At the r2SCAN+SOC level, the (11-20) surface of PtPd in P-6m2 (9.5 Å film) (remark: doubtful) shows a DOS near EF (about ±0.2 eV) of 1.732 states/eV per atom.

According to DFT (PBEsol), the (0001) surface of Sc4Co2Cu in R-3m (21.1 Å film) has a DOS near EF (about ±0.2 eV) of 0.761 states/eV per atom.

According to DFT (PBEsol), a film with its surfaces parallel to the (100) planes of Sn1 Ti5 (thickness ≈ 8 Å, Nb substituted for the outermost Ti) has a DOS near EF (about ±0.2 eV) of 1.411 states/eV per atom.

According to r2SCAN+SOC, the (001) surface of TiPd4 in I4/m (3.8 Å film) has a DOS near EF (about ±0.2 eV) of 0.848 states/eV per atom.

According to DFT-LDA, the (010) surface of Ga2 Mg1 Ru1 in P2₁/c, No. 14 (3.7 Å thick film) has a DOS near EF (about ±0.2 eV) of 0.626 states/eV per atom.

At the rMS-RPBEl level, Al4 Cu1 Ni2 in R3̄m, No. 166 shows a DOS near EF (about ±0.2 eV) of 0.339 states/eV per atom.

According to rMS-RPBEl, the (010) surface of Mo4 V1 in C2/m, No. 12 (8.7 Å thick film) has a DOS near EF (about ±0.2 eV) of 0.832 states/eV per atom.

At the DFT (PBEsol) level, the (010) surface of Co1 Pd1 Y4 in C2/c, No. 15 (13.1 Å thick film) shows a DOS near EF (about ±0.2 eV) of 1.236 states/eV per atom.